tetragonal ordered Mg$_{0.6}$Zn$_{0.4}$Se [I-4m2] by PET-MAD-S 1.6 (machine-learned potential) => volume 24.8 Å³ per atom